First-principles data

* Hf3Rh3SiGe2 (P-6): PET-MAD-S 1.6 (machine-learned potential) (remark: doubtful: the cell and its end members may not have kept one structure) mixing enthalpy with respect to P-62m HfRhGe and P-62m HfRhSi -2.398 meV/atom
* HfTaNbC3 (I4mm), neutral oxygen at an interstitial site, relative to the pure elements, supercell of 30 atoms: PBEsol E_form 1.46 eV
* 2H-TaS2: LDA N(E) within ~0.2 eV of EF 0.754 states/eV per atom
* Sb2Se2Te (R3m), 2D sheet, layer count 2: r²SCAN+rVV10 computed minimum vertical band gap 0.535 eV